First-principles data

Q: What does r2SCAN+rVV10 give for monoclinic Br6 Ru1 Se2 (C2/m)?
A: The energy offset between the first and second valence bands is 0.22 eV.

Task: estimate the r2SCAN+rVV10 result for monoclinic C12H10Cl3P (C2/c).
Answer: energy offset between the first and second valence bands 0.00 eV